p(2×1)-O/Mo(110) (0.5 ML, threefold hollow), surface Mo atom (bonded to 2 O and 10 Mo, and to Cl of the adsorbate; 1.1 Å below the adsorbate-free surface's top heavy atom) beside intact adsorbed TiCl4, adsorption density 0.89 nm⁻² | RPBE ΔSCF on r2SCAN+rVV10 geometries (remark: its lab check passed, but had no case like this; partly dissociated, with a bond stretched by over 18%; at best metastable, as a reacted form is lower) | Mo 3d5/2 core-electron binding energy (CEBE) from EF on a scale anchored to one measured line 228.23 eV | Mo 3d5/2 relative binding energy (substrate line set to zero) 0.34 eV